Simulation summary

We ran HSE06 on PdCo3SiGe3 (Cm) (remark: doubtful: it includes the strain energy of another functional's geometry) and found that its heat of formation is -0.06 eV per atom.

When TaWSe4 (Pmma) is calculated with LDA (remark: doubtful: it includes the strain energy of another functional's geometry), the heat of formation is -0.65 eV per atom.

We ran r²SCAN+rVV10 on ZrNiGe (Pnma) and found that its heat of formation is -0.85 eV per atom.

We ran r²SCAN+SOC on Ti10Ga6N (P-31m) (remark: doubtful: it includes the strain energy of another functional's geometry) and found that its heat of formation is -0.71 eV per atom.

We ran GGA-PBEsol on HgZn2SSe2 (I-4m2) and found that its heat of formation is -0.54 eV per atom.

When HfMo2O8 (P-3m1) is calculated with HSE06 (remark: doubtful: it includes the strain energy of another functional's geometry), the heat of formation is -2.45 eV per atom.

We ran GGA-PBEsol on YCo2Ge2 (P4/nmm) and found that its heat of formation is -0.63 eV per atom.

When TiIrCuAl (F-43m) is calculated with r²SCAN, the heat of formation is -0.72 eV per atom.

In the lab, Cu3Si (phase not stated) shows a formation enthalpy of -13.6 kJ/mol. When Cu3Si (P63/mmc) is calculated with SevenNet-0 (machine-learned potential), the heat of formation is -0.07 eV per atom.

When BaMn2PAs (I4mm) is calculated with HSE06 (remark: doubtful: it includes the strain energy of another functional's geometry), the heat of formation is -0.43 eV per atom.

We ran HSE06 on ZrTiMoPd (F-43m) (remark: doubtful: it includes the strain energy of another functional's geometry) and found that its heat of formation is -0.37 eV per atom.

We ran GGA-PBEsol on LaGaAl2O6 (P-1) and found that its heat of formation is -2.85 eV per atom.